Computed values

* Ru4BaSb12 [No. 204]: DFT (r2SCAN) interband ε2 (0.5 eV) 32, interband ε2 (0.75 eV) 13, interband ε2 (1 eV) 10, interband ε2 (1.25 eV) 7.0, interband ε2 (1.5 eV) 4.1, interband ε2 (2 eV) 15